formula, space group, case, functional, remark, result
Hf6IrBi2, #189, 193Ir Mössbauer parameters, r2SCAN meta-GGA, -, iridium quadrupole splitting Δ 5.68 mm/s; V_zz(Ir) 36.8 ×10²¹ V/m²; EFG asymmetry parameter η at the Ir site 0.00
SrLa2Y, #166, -, r2SCAN meta-GGA, -, nearest-neighbour bond length d(La–Y) 3.68 angstrom; nearest-neighbour Sr–Sr distance 3.84 angstrom
CrFe2Ni9, P4/mmm, -, r2SCAN with spin–orbit coupling, -, orbital contribution to the Cr magnetic moment with spins oriented along the c axis -0.005 μ_B; orbital contribution to the Fe magnetic moment with spins oriented along the c axis 0.051 μ_B; orbital magnetic moment of chromium with spins along the a axis -0.006 μ_B; orbital magnetic moment of iron with spins along the a axis 0.050 μ_B
CsSnPS4, Pnma, holes, HSE06 with spin–orbit coupling, -, Seebeck coefficient at 600 K and a carrier concentration of 1e+18 cm⁻³ 668 μV/K; Seebeck coefficient at 600 K and a carrier concentration of 1e+19 cm⁻³ 470 μV/K; Seebeck coefficient at 600 K and a carrier concentration of 1e+20 cm⁻³ 270 μV/K; Seebeck coefficient at 600 K and a carrier concentration of 1e+21 cm⁻³ 67 μV/K
non-crystalline O0.5714Al0.2857Mg0.1429, -, "chromium on the magnesium site (Cr_Mg), mean value for the sites sampled", HSE06 hybrid DFT, this method missed its lab check; a learned potential made the glass; only 1 of 6 sites gave a value, "vertical transition level (+2 → +3) relative to the valence band maximum -1.48 eV; unrelaxed charge transition level, energy below E_CBM, +2 → +3 in the +2 geometry 6.48 eV"
CuP10, P-1, electrons, r2SCAN with spin–orbit coupling, "The undoped crystal's own electrons and holes change the coefficient by 10 μV/K or more up to 10¹⁸ per cm³ at 900 K, and the second set's often at heavier doping and lower temperature too. Those values hang on the gap, and on giving electrons and holes the same relaxation time. r2SCAN usually makes a gap too narrow. HSE06 gives these bands a gap of 1.67 eV", largest ratio of power factor to scattering time at 900 K 26 ×10¹⁰ W/(m K² s)
Cu8AuAl2, #12, -, r2SCAN meta-GGA, -, V_zz(Au) 4.21 ×10²¹ V/m²; EFG asymmetry parameter η at the Au site 0.92; absolute value of the nuclear quadrupole coupling constant of gold 55.7 MHz; max. NQR freq. (Au) 31.5 MHz
LaYCu2O4, #164, hole transport, HSE06 with spin–orbit coupling, -, Seebeck coefficient at 900 K and a carrier concentration of 1e+18 cm⁻³ 852 μV/K; Seebeck coefficient at 900 K and a carrier concentration of 1e+19 cm⁻³ 654 μV/K; Seebeck coefficient at 900 K and a carrier concentration of 1e+20 cm⁻³ 455 μV/K; Seebeck coefficient at 900 K and a carrier concentration of 1e+21 cm⁻³ 256 μV/K
bismuth pentafluoride, #87, "antimony on the bismuth site (Sb_Bi), reservoirs: phases into which the host would decompose", r2SCAN+rVV10 with HSE06 band edges, -, E_form (E_F at midgap) 0.25 eV
In6WO12, #148, europium on the indium site (Eu_In), r2SCAN with HSE06 band edges, -, (0/1-) charge transition level below the CBM 0.11 eV
Rb2GdYS4, #164, -, r2SCAN with spin–orbit coupling, -, anisotropy constant K 0.011 MJ/m³; E_MAE 0.015 meV per magnetic atom
Cu2MoTe4, I-42m, electrons, HSE06 with spin–orbit coupling, -, largest ratio of power factor to scattering time at 300 K with a thermopower of at least 100 μV/K in magnitude 10 ×10¹⁰ W/(m K² s)
BaAcMnS4, #63, -, r2SCAN with spin–orbit coupling, -, Mn orbital moment for magnetization along the b axis 0.007 μ_B; orbital contribution to the Mn magnetic moment with spins oriented along the c axis 0.005 μ_B
K3Ge(OH)S3·H2O, #2, antimony on the germanium site (Sb_Ge), r2SCAN with HSE06 band edges, further charges may be stable, "zero-phonon line (ZPL) for hole capture at q = -1 2.30 eV; Franck–Condon shift for hole capture at charge -1 1.02 eV; mean phonon energy ħω for hole capture at q = -1 54 meV; ΔE_b (classical, nonradiative hole capture, q = -1) 0.41 eV; vertical emission energy for radiative hole capture by the -1 state 1.28 eV; spectral width of the emission at T = 300 K (h⁺ capture, initial q = -1) 0.62 eV"
Zr3IrC, #63, -, r2SCAN meta-GGA, -, V_zz(Ir) 28.6 ×10²¹ V/m²; EFG asymmetry parameter η at the Ir site 0.54; absolute value of the nuclear quadrupole coupling constant of iridium 564 MHz; max. NQR freq. (Ir) 295 MHz
Ba3YRu2O9, P63/mmc, -, r2SCAN with spin–orbit coupling, -, orbital contribution to the Ru magnetic moment with spins oriented along the c axis -0.014 μ_B; orbital magnetic moment of ruthenium with spins along the a axis 0.017 μ_B
YNiIr2Al4, #166, 193Ir Mössbauer parameters, r2SCAN meta-GGA, -, iridium quadrupole splitting Δ 0.04 mm/s
TiNbMnFe, #99, -, r2SCAN meta-GGA, -, Néel point 356 K; mean-field ordering temperature 451 K; width of the magnon spectrum 297 meV; largest spin-wave velocity 30 km s⁻¹; smallest spin wave velocity 17 km s⁻¹
ferrielectric CIPS, -, -, r2SCAN with spin–orbit coupling, -, S_undoped(900 K) with DOS scattering -1035 μV/K
LaRhAu, #14, -, r2SCAN meta-GGA, -, V_zz(Au) 24.3 ×10²¹ V/m²; EFG asymmetry parameter η at the Au site 0.69; absolute value of the nuclear quadrupole coupling constant of gold 322 MHz; max. NQR freq. (Au) 173 MHz
rhombohedral GST-427, -, -, r2SCAN+rVV10, -, V_zz(Sb) 0.74 ×10²¹ V/m²; EFG asymmetry parameter η at the Sb site 0.00; absolute value of the nuclear quadrupole coupling constant of antimony 9.78 MHz; max. NQR freq. (Sb) 2.93 MHz
inverse spinel cobalt ferrite, #74, -, GGA-PBE, -, calculated bandgap energy 0.00 eV
BaCaO2, #62, "chlorine on the oxygen site (Cl_O), Wyckoff position 4c at (0.16, 0.25, 0.75), growth conditions giving the defect its lowest formation energy", r2SCAN with HSE06 band edges, further charges may be stable, formation energy at the VBM for charge state +1 -1.83 eV
half-Heusler DyNiBi, -, oxygen on the bismuth site (O_Bi), HSE06 hybrid DFT, 4f levels left out, acceptor ionization energy (0/1-) 0.14 eV; (0/1-) charge transition level below the CBM 0.17 eV